First-principles data

At the LDA level, the (001) face of niningerite (MgS) (film thickness 10.4 Å) shows a calculated band gap Eg of 2.75 eV.
At the PW91 level, Ge2SeS3 [C2] shows a CBM effective mass of 0.70 m₀.